According to PET-OMat-S (machine-learned potential), NaCl-type YAs (remark: without LO-TO splitting) has a top optical phonon of 164 cm⁻¹.
At the r²SCAN level, triclinic Ba5Co2Cr3O14 (barium cobalt chromium oxide) (space group P1) shows a theoretical gap between filled and empty bands at the mesh's k-points, which can be wider than the band gap (0 if under 0.1 eV) of 0.17 eV.
At the GGA-PBEsol level, trigonal Co2PCl (space group P3m1) shows a largest spin moment on one atom of 1.780 μB.
At the GLLB-SC level, tetragonal Ba2S3 (barium sulfide) (space group I4_1md) (under uniaxial strain of +4.5% in the [001] direction, other dimensions fixed) (remark: doubtful) shows a mean electron mass of 0.70 electron masses.
According to GGA-PBEsol, trigonal Ge5Si (space group P-3m1) (-3% biaxial strain parallel to (0001)) has a volume of 21.4 Å³ per atom.
At the GGA-PBEsol level, cubic V6GeAl (space group Pm-3) shows a density of 6.317 g/cm³, a mean distance to the nearest neighbour of 2.429 Å, a lattice constant a of 4.741 Å and a mean distance from the Al site to its 12 nearest neighbours of 2.653 Å.
At the GGA-PBEsol level, rhombohedral GaAl6N7 (gallium aluminum nitride) (space group R3m) (+1.5% biaxial strain parallel to (0001)) shows a theoretical smallest direct gap of 3.115 eV.
At the CHGNet 0.3.0 (machine-learned potential) level, monoclinic ordered Ge0.5Si0.5O2 (space group Pc) shows a volume of 15.6 Å³ per atom.